First-principles data

Within HSE06, a (1 0 1)-oriented surface of SnGa2In (P4/nmm, No. 129) (12.3 Å thick layer) (remark: doubtful) is found to have a mean density of states in a window of roughly ±0.2 eV centred on EF of 0.384 states/eV per atom. A neutral silicon-on-ruthenium antisite (SiRu) (site 1 of 3) in Ru3Ta2Si2 (R3m, No. 160) (28-atom cell, μi = μi(pure element)) was studied in r2SCAN, where its formation enthalpy equals 4.13 eV. Gold at the nickel position (AuNi) (next to 3 Fe and 9 Ni) in Ni4Fe (R-3m, No. 166) (substitution level 1/28) was studied in r2SCAN, where its substitution energy equals 0.66 eV. Within PBEsol, Sc substituting for Nb (6-fold site) in Nb3Si2 (P4/mbm) (1 in 18) is found to have a mean density of states in a window of roughly ±0.4 eV centred on EF of 0.553 states/eV per atom. A neutral native copper interstitial (Cu(i)) in CuPS (Pnma, No. 62) (supercell of 24 atoms) was studied in PBEsol, where its mean density of states in a window of roughly ±0.4 eV centred on EF equals 0.113 states/eV per atom. Within PBEsol, a (1 0 0)-oriented surface of CrP2 (C2/m, No. 12) (10.6 Å thick layer) is found to have a mean density of states in a window of roughly ±0.2 eV centred on EF of 0.454 states/eV per atom. A neutral antimony vacancy defect (VSb) (8-fold site) in Mg4RbSb3 (R-3m, No. 166) (supercell of 32 atoms) was studied in r2SCAN+D3(BJ)-ATM, where its largest local spin magnetic moment μ_spin equals 0.058 μ_B. Within HSE06, molybdenum at the tantalum position (MoTa) in a sheet of Ta2PtSe6 (substitution level 1/6) is found to have a substitution energy of 1.70 eV. In3RhIr2Ti2Zr (Amm2, No. 38) was studied in rMS-RPBEl (remark: doubtful: the average over energy may be far from the value at the Fermi level itself, and can even change the other way), where its mean density of states in a window of roughly ±0.4 eV centred on EF equals 0.491 states/eV per atom. A 2D sheet of SnAsTe3 was studied in r2SCAN+SOC, where its electron work function equals 4.95 eV. A neutral lithium interstitial (Li(i)) in Ca3STe2 (P-3m1, No. 164) (24-atom cell, μi = μi(pure element)) was studied in r2SCAN, where its formation enthalpy equals 0.75 eV. Within WC, a neutral bismuth vacancy defect (VBi) in BiZr2O2 (I4/mmm, No. 139) (supercell of 25 atoms) is found to have a mean density of states in a window of roughly ±0.4 eV centred on EF of 0.465 states/eV per atom. A film with its surfaces parallel to the (10-10) planes of AlAuNiZr (roughly 11 Å in thickness, outermost Au sites occupied by Zn) was studied in PBEsol, where its mean density of states in a window of roughly ±0.2 eV centred on EF equals 0.580 states/eV per atom. A (11-20)-oriented surface of NiPd2Ge4 (R-3m, No. 166) (7.7 Å thick layer) was studied in r2SCAN, where its surface energy γ equals 1.01 J/m^2. Within GAM, lead at the niobium position (PbNb) (12-fold site) in Nb3B2 (P4/mbm, No. 127) (doped with 8.33% lead) is found to have a mean density of states in a window of roughly ±0.4 eV centred on EF of 0.372 states/eV per atom. Sn5CGe4 (I-4, No. 82) was studied in PET-MAD-S 1.6 (machine-learned potential), where its Voigt–Reuss–Hill shear modulus equals 31.91 GPa, its aggregate Young's modulus Y (VRH) equals 81.70 GPa, its elastic modulus C11 equals 98.11 GPa, its elastic modulus C12 equals 40.02 GPa, its elastic modulus C13 equals 46.80 GPa and its elastic modulus C33 equals 93.61 GPa.